First-principles data

clean (010)-oriented NiSi surface (Pnma convention, b shorter than a and c), Cl atom (in BCl2; bonded to B, and to Ni of the surface) of reacted BCl3 (split into BCl2 (on Ni and Si) and Cl (on Si)), 0.89 nm⁻² coverage | r²SCAN ΔSCF on r²SCAN+rVV10 geometries (remark: not checked against measurements; the thin slab distorts; the surface is metastable, as it has a lower form; other products may be lower) | Cl 2p3/2 XPS chemical shift referenced to Cl bonded to B in the free BCl$_3$ molecule after addition of the adsorbate-free surface's work function -3.55 eV | Cl 2p3/2 binding-energy shift excluding final-state relaxation, relative to Cl bound to B in gaseous BCl$_3$ and aligned to the vacuum level by adding the adsorbate-free work function -0.47 eV | final-state term of ΔBE(Cl 2p3/2) vs. Cl bonded to B in gas-phase BCl$_3$, after adding the work function Φ of the adsorbate-free surface -3.08 eV
wurtzite GaN, V$_\text{Ga}$, lowest-energy configuration for each charge state | HSE06 (remark: the spin is unsure; not checked against measurements) | ΔE$_{form}$ at ε$_{vol}$ = -1.5% (hydrostatic), q = +1, E$_F$ at VBM 122 meV | ΔE$_{form}$ at ε$_{vol}$ = +1.5% (hydrostatic), q = +1, E$_F$ at VBM -133 meV | E$_{form}$(ε$_{biax}$ = -2%) − E$_{form}$(ε$_{biax}$ = 0), (001) plane, q = +1, E$_F$ = E$_V$ 243 meV | E$_{form}$(ε$_{biax}$ = +2%) − E$_{form}$(ε$_{biax}$ = 0), (001) plane, q = +1, E$_F$ = E$_V$ -217 meV | ΔE$_{form}$ (-1% strain, uniaxial stress ∥ [100], q = +1, E$_F$ at VBM, most stable orientation) 81 meV | ΔE$_{form}$ (+1% strain, uniaxial stress ∥ [100], q = +1, E$_F$ at VBM, most stable orientation) -20 meV
gas-phase dissociative ionization e⁻ + PH2(OtBu) → PH(OtBu) + H⁺ + 2 e⁻ | ωB97M-V//ωB97X-D3(BJ) (remark: not checked against measurements) | thermochemical threshold E$_{th}$(0 K) 16.70 eV
thermal ALD of IrSi on Si-terminated IrSi(011) (b < a < c setting) using CpIr(C2H4)2 followed by SiH$_3$CH$_3$, doses: 10 Pa for 2 s then 100 Pa for 10 s, with 5 s purges | a mean-field microkinetic model on optB88-vdW//rev-vdW-DF2 (worse than guessing on published processes) (remark: this model missed its lab check; growth from the precursor alone may be false; the model has no sink for the precursor's carbon, so any that stays limits growth; self-limited growth, off the film's composition) | net per-cycle Ir growth at 400 °C 6.7 atoms/nm² | net per-cycle Si growth at 400 °C 11 atoms/nm²
ZnInGaO$_4$ [R3m], Ag$_\text{i}$ | r2SCAN | Bader charge of the Ag atom in charge state +3 0.97 e | Bader charge of the Ag atom in charge state +2 0.80 e | Bader charge of the Ag atom in charge state +1 0.53 e
the third transition state in the aqueous cleavage of the W-O bond of WO2(OH)-OWO2OH (a cluster model of WO3) by HO2⁻ (keeping its O-O bond), 3 further explicit waters, etchant at 1 mol/L, a path on which the metal first binds the new group; at this point: W-O breaks | B3LYP-D4/C-PCM | W–O_LG distance (LG: leaving group) 3.009 Å | magnitude of the unstable-mode frequency 60 1/cm
free pair of neutral magnesium and phosphorus atoms, state: lowest found, energy reference: free atoms | scalar-relativistic CCSD(T) (remark: not checked against measurements) | two-body interaction energy at 0.9 Å separation 70.43 eV | two-body interaction energy at 1 Å separation 48.10 eV | two-body interaction energy at 1.1 Å separation 33.96 eV | two-body interaction energy at 1.2 Å separation 24.48 eV | two-body interaction energy at 1.3 Å separation 17.76 eV | two-body interaction energy at 1.4 Å separation 12.81 eV
the gas-phase dissociative electron attachment e⁻ + Zr(MeCp)Me(OMe) → ZrMe(OMe) + MeCp⁻ | ωB97M-V//ωB97X-D3(BJ) (remark: not checked against measurements; a ground state's spin is unsure) | thermochemical threshold E$_{th}$(0 K) 3.08 eV
amorphous oxide of In and Ga in the atomic ratio 1:5, H atom (neighbours Ga at 1.75 Å (which has 3 O); nearest O at 2.58 and 2.80 Å; H at 0.936 Å) at an O vacancy holding two H (charge +1; as H2; the missing O was bonded to 1 In and 2 Ga; nearest metals Ga at 1.9 Å, Ga at 2.2 Å, In at 2.4 Å, Ga at 3.3 Å and Ga at 3.6 Å) | HSE06 on r²SCAN geometries (remark: a learned potential made the glass; this form is never the stable one in HSE06) | spin-up minus spin-down s-electron count in the atomic PAW sphere 0.047 electrons
gaseous SnHBr3, name: tribromohydridotin | ωB97M-V//ωB97X-D3(BJ) | Br 4p character of the orbital vacated on vertical ionization 99 % | r.m.s. radius of the orbital that loses an electron on vertical ionisation 2.2 Å
gaseous GeH3Ph, name: phenylgermane | CCSD(T)//ωB97X-D3(BJ) (remark: not checked against measurements) | vertical ionization energy 9.30 eV | AIE 9.05 eV
free pair of neutral lithium and silicon atoms, lowest-energy electronic state found | scalar-relativistic r²SCAN | energy of the highest occupied orbital at an internuclear distance of 2 Å -4.35 eV